We ran ωB97M-V//r2SCAN+rVV10 on the etch reaction NiF2(s) + TMEDA(g) → NiF2(TMEDA)(g) (TMEDA = tetramethylethylenediamine) of bulk solid phase of NiF₂ (P42/mnm) (remark: only r2SCAN+rVV10 has a lab check's verdict; another spin state is close in energy) and found that its energy of the overall reaction per atom removed is 1.19 eV.